Simulation summary

Compound  System  Method  Remark  Result
NH2/H-terminated AlN(10-10) (one NH2 on each surface Al, one H on each surface N)  band of the bend of NH bonded to three Al (the highest in wavenumber of 4 such; one mode per cell) at the reacting site after the step N-H* + HfCl4 → N-HfCl3* + HCl, 0.9 nm² supercell  GGA-PBEsol  not checked against measurements; the product may have lower forms  infrared band strength per cell for out-of-plane polarisation 0.3 km/mol
atomic N adsorbed on α-quartz SiO2(0001) with 9.7 F per nm²  adsorbate density 0.70 nm^-2  r2SCAN+rVV10  not checked against measurements; at best metastable, as a reacted form is lower in r2SCAN+rVV10  electronic adsorption energy ΔE_ads, exothermic negative -0.09 eV; adsorption energy relative to ½ N2 4.70 eV